Computed values

[DFT (r2SCAN)] TiCo6Ge6 (P6/mmm), (20-21) surface: surface energy = 1.58 J/m2
[DFT (r2SCAN)] HgAl2Sb2O7 (R32), (10-11) surface: surface energy = 0.33 J/m2
[DFT (r2SCAN)] SrAl2As2O7 (R32, No. 155), (10-11) surface (remark: may be polar): surface energy = 1.33 J/m2
[DFT (r2SCAN)] BiAl(BO3)2 (C2, No. 5), (11-1) surface: surface energy = 0.77 J/m2
[r2SCAN+rVV10] AgBi2F12 (P-1, No. 2), (100) surface: surface energy = 0.23 J/m2
[r2SCAN+rVV10] Rb6Au2Se (Immm, No. 71), (011) surface: surface energy = 0.24 J/m2
[DFT (r2SCAN)] Zr2Mn12GaSn11 (P-6m2, No. 187), (10-12) surface: surface energy = 1.00 J/m2
[DFT (r2SCAN)] LaMg2Ni9 (R-3m, No. 166), (11-23) surface: surface energy = 1.85 J/m2
[DFT (r2SCAN)] Fe6Ga (C2/m, No. 12), (31-1) surface: surface energy = 2.38 J/m2
[DFT (r2SCAN)] beta-SnB4O7, (210) surface: surface energy = 0.75 J/m2
[DFT (r2SCAN)] elpasolite K2LiAlF6, (110) surface: surface energy = 0.56 J/m2
[r2SCAN+rVV10] SiAs4Te7 (P-3m1), (10-12) surface: surface energy = 0.38 J/m2
[DFT (r2SCAN)] Fe2Co3 (I4/mmm, No. 139), (110) surface: surface energy = 2.68 J/m2
[DFT (r2SCAN)] Ba3P2S8 (P-3m1, No. 164), (0001) surface: surface energy = 0.32 J/m2
[DFT (r2SCAN)] Ba2LaCu2TaO8 (P4/mmm), (103) surface: surface energy = 0.95 J/m2
[r2SCAN+rVV10] BeGeN2 (Pna21, No. 33), (120) surface: surface energy = 2.33 J/m2
[r2SCAN+rVV10] GeSe2 (Ibam, No. 72), (100) surface: surface energy = 0.15 J/m2
[DFT (r2SCAN)] Sb2(SeO3)2(SeO4) (C2/c, No. 15), (310) surface: surface energy = 0.19 J/m2
[DFT (r2SCAN)] Rb2NaAu7 (Cmmm), (110) surface: surface energy = 0.42 J/m2
[DFT (r2SCAN)] Ra3RuO6 (C2/m, No. 12), (11-2) surface: surface energy = 0.55 J/m2
[DFT (r2SCAN)] Zr2ZnIn3 (Cmmm, No. 65), (131) surface: surface energy = 1.19 J/m2
[DFT (r2SCAN)] TiPd2 (I4/mmm), (001) surface: surface energy = 1.80 J/m2
[DFT (r2SCAN)] Gd3Pd4Zn4 (Immm, No. 71), (121) surface: surface energy = 1.13 J/m2
[DFT (r2SCAN)] Li2NiGe2 (I41/amd, No. 141), (103) surface, spin polarisation off: surface energy = 0.81 J/m2